With r²SCAN+U+rVV10, we obtain for K₂Hg₂NiBr₈ (potassium mercury nickel bromide) in C2/m an electron effective mass of 10.00 m_e. Calculations on Cs₈Au₃Br₄ (cesium gold bromide) in C2/m with r²SCAN+rVV10 yield an electron effective mass of 0.98 m_e. With r²SCAN, we obtain for Ra₂AmTaO₆ (radium americium tantalum oxide) in R-3 an electron effective mass of 3.70 m_e. Calculations on Fe(O2)F2 in P-1 with r²SCAN+U+rVV10 yield an electron effective mass of 13.00 m_e. Calculations on Rb₂Hg₃UBr₆ (rubidium mercury uranium bromide) in C2/m with r²SCAN+rVV10 yield an electron effective mass of 22.00 m_e. Calculations on PaOBr in P2/m with r²SCAN+rVV10 yield an electron effective mass of 3.60 m_e. Calculations on Ba₁₀Bi₃Sb₃ (barium bismuth antimonide) in P-62m with r²SCAN+rVV10 yield an electron effective mass of 0.65 m_e.